Simulation summary

ZrSi₃C₂Ge₂ (space group P3m1, #156); rSCAN (remark: doubtful: it includes the strain energy of another functional's geometry); enthalpy of formation: 0.1 eV per atom
MoSe2, sheet, +0.5% biaxial strain in its plane; HSE06@PBE; ionisation energy: 5.4 eV
NiPO₃ (space group C2/m, #12); rev-vdW-DF2; highest spin moment of any atom: 1.517 μB
LiPt2 (space group Fd-3m); CHGNet 0.3.0 (machine-learned potential); softest optical mode frequency at q = 0 (negative if unstable): 23.08 cm-1
CuAuSn intermetallic (space group I4/mmm, #139); PET-MAD-S 1.6 (machine-learned potential); V/N: 18 A^3/atom
ordered AlP₀.₅As₀.₅ (space group P3m1, #156), P = 1 GPa; GFN1-xTB (tight binding); V/N: 21 A^3/atom
AuAgCd2Pb2 (space group F222); DFT (PBE) (remark: doubtful); mean density of states in a window of roughly ±0.2 eV centred on EF: 0.371 states/eV per atom
rock-salt HfC (space group Fm-3m), -0.5% biaxial strain in the (001) plane; DFT (PBEsol); calculated energy gap: 0.0 eV